NbSe2(0001) (P63/mmc)/CuPN2(100) (I-42d) was studied in r2SCAN+rVV10 with HSE06 band edges (remark: this method failed a lab check: a barrier's change between two metals on one substrate), where its E_c − E_F at the interface equals 2.17 eV and its E_F − E_v at the interface equals 1.12 eV.